Calculated properties

melt-quenched amorphous InGaZnO4 (quench rate 270 K/ps), O atom (bonded to 2 In and 1 Ga; 3.96 Å from the defect) at interstitial H (charge -1; as H on metal; nearest metals Ga at 1.6 Å, Ga at 2.2 Å, In at 2.2 Å, Ga at 2.8 Å and Zn at 3.0 Å) by LAK on r2SCAN geometries (remark: such values missed their lab check; a learned potential made the glass; usually not the lowest form at this charge) -> nuclear quadrupole coupling constant C_Q of ¹⁷O 4.42 MHz